DFT results

We ran DFT-HSE06 on In2Al2PSb3 [R3m] (-3% biaxial strain in the (0001) plane) and found that its near-Fermi-level density of states (DOS, window half-width ≈ 0.2 eV) is 0.025 states/eV per atom, its E_strain is 19.52 meV/atom and its direction-averaged in-plane stress σ_ip (positive for tension) is -3.652 GPa. When In2AgSr [R3m, rhombohedral] is calculated with optB88-vdW, the near-Fermi-level density of states (DOS, window half-width ≈ 0.2 eV) is 0.424 states/eV per atom and the average Fermi velocity is 6.934 10⁵ m/s.